First-principles data

SnSi2Ge3 (space group I-4m2, No. 119), (001) plane strained biaxially by -1.5%
functional: DFT (PBEsol)
lattice parameter a: 3.984 Å
unit-cell edge length c: 17.40 Å
density ρ: 4.723 g/cm3
average nearest-neighbor distance ⟨dNN⟩: 2.435 Å
shortest Si–neighbor distance in the first coordination shell: 2.403 Å
longest Si bond length in the first coordination shell: 2.416 Å

TlGaPAs (space group Pmm2, No. 25)
functional: DFT (PBE)
enthalpy of formation: -0.07 eV per atom

Bi2Te3 (space group R-3m, No. 166), (0001) plane strained biaxially by +0.8%
functional: PET-OMAD-S+D3(BJ) (machine-learned potential)
lowest zone-center optical phonon frequency (negative if imaginary): 46.49 cm-1

Ga5P2As3 (space group I-4m2, No. 119)
functional: DFT-LDA
cell volume per atom: 21.1 Å^3/atom

LaPd2P2 (space group I4/mmm, No. 139), (001) plane strained biaxially by +2.4%
functional: PET-OMat-S (machine-learned potential)
energy difference ΔE with respect to the unstrained lattice: 8.187 meV per atom
avg. in-plane stress (+ = tension): 3.189 GPa

FePd (space group Pm-3m, No. 221)
functional: DFT (PBEsol)
remark: not the ground state
cell volume per atom: 13.5 Å^3/atom

Cr2TiS4 (space group C2/m, No. 12), +2% uniaxial deformation along [001]
functional: HSE06 hybrid DFT
max. atomic spin moment ms: 2.802 μ_B

Cu2ZnSnS4 (space group I-4, No. 82), under uniaxial strain of -3% in the [001] direction, other dimensions fixed
functional: DFT (PBEsol)
average nearest-neighbor distance ⟨dNN⟩: 2.279 Å
shortest Sn–neighbor distance in the first coordination shell: 2.424 Å
longest Sn bond length in the first coordination shell: 2.424 Å

Y2InGaO6 (space group P-6m2)
functional: SevenNet-0 (machine-learned potential)
single-crystal elastic constant C44: 72.89 GPa

Cu3Al3N2F6 (space group P-4m2, No. 115)
functional: DFT (PBE)
cell volume per atom: 10.9 Å^3/atom

Rb5Cl3Br2 (space group Immm)
functional: optB88-vdW
electron effective mass: 0.40 mₑ

W2Mo5N7 (space group P-6m2, No. 187)
functional: rev-vdW-DF2
calculated bandgap: 0.00 eV

KNaSe (space group Pnma, No. 62)
functional: HSE06@PBE
calculated bandgap: 3.06 eV

B2 CaCd
functional: RPBE
enthalpy of formation: -0.35 eV per atom

WMoN2 (space group P63/mmc), -0.75% uniaxial strain along [0001]
functional: r2SCAN meta-GGA
density of states N(E) averaged over approximately EF ± 0.2 eV: 0.329 states/eV per atom

HgBiO2 (space group P63/mmc, No. 194)
functional: r2SCAN meta-GGA
remark: doubtful: it includes the strain energy of another functional's geometry
enthalpy of formation: -0.64 eV per atom